Task: estimate the LAK on r2SCAN geometries result for an O atom (bonded to 1 Ga and 2 Zn at 1.78 to 1.92 Å) in amorphous InGaZnO4 (cooled at 270 K/ps) (defect-free, quenched sample 1) (remark: such values missed their lab check; a learned potential made the glass).
Answer: ¹⁷O quadrupolar coupling constant C_Q -4.66 MHz